DFT results

DD-RSH-CAM predicts that the point defect Mn_i in argutite (germania) has a shortest Mn–O bond length, q = +5 of 1.78 Å, a shortest Mn–O bond length, q = +4 of 1.78 Å, a shortest Mn–O bond length, q = +3 of 1.78 Å, a shortest Mn–O bond length, q = +2 of 1.91 Å and a shortest Mn–O bond length, q = +1 of 1.87 Å. DD-RSH-CAM predicts that the point defect Mn_Hf in ordered Hf0.5Zr0.5O2 (P21) (atomically ordered alloy) has a shortest Mn–O bond length, q = +2 of 1.87 Å, a Mn dopant offset from the lattice site at q = +2 of 0.40 Å, a shortest Mn–O bond length, q = +1 of 1.86 Å, a Mn dopant offset from the lattice site at q = +1 of 0.41 Å, a shortest Mn–O bond length, q = 0 of 1.85 Å and a Mn dopant offset from the lattice site at q = 0 of 0.32 Å. r2SCAN meta-GGA predicts that the point defect Mn_Sr in ferroelectric SBT has a shortest Mn–O bond length, q = +4 of 1.61 Å, a Mn dopant offset from the lattice site at q = +4 of 1.00 Å, a shortest Mn–O bond length, q = +3 of 1.67 Å, a Mn dopant offset from the lattice site at q = +3 of 0.98 Å, a shortest Mn–O bond length, q = +2 of 1.79 Å and a Mn dopant offset from the lattice site at q = +2 of 1.19 Å.